Within AM05, HfTa2SiC4 (P3m1) is found to have a mean density of states in a window of roughly ±0.2 eV centred on EF of 0.201 states/eV per atom.
In2Rh4HfSi (P4/mmm, #123) was studied in r²SCAN+SOC, where its mean density of states in a window of roughly ±0.2 eV centred on EF equals 0.431 states/eV per atom.
Within HISS, Al4Co3Pt (Im-3m, #229) is found to have a mean density of states in a window of roughly ±0.2 eV centred on EF of 0.176 states/eV per atom, a degree of spin polarisation around EF of 13.18 % and a highest spin moment of any atom of 1.460 μ_B.
Within HSE12, PtV2S6 (C2/m) is found to have a mean density of states in a window of roughly ±0.2 eV centred on EF of 0.131 states/eV per atom.
Hf2Ti2BiSb (I4mm) was studied in r²SCAN, where its mean density of states in a window of roughly ±0.2 eV centred on EF equals 0.588 states/eV per atom.
Within r²SCAN, NiCoCaSi2 (P42/mmc, #131) is found to have a mean density of states in a window of roughly ±0.2 eV centred on EF of 0.690 states/eV per atom.
PbPt2Pu2 (P4/mbm, #127) was studied in DFT-LDA, where its mean density of states in a window of roughly ±0.2 eV centred on EF equals 3.106 states/eV per atom, its degree of spin polarisation around EF equals 86.40 % and its highest spin moment of any atom equals 4.648 μ_B.
C15 Ni2Hf was studied in DFT-LDA, where its mean density of states in a window of roughly ±0.2 eV centred on EF equals 0.674 states/eV per atom.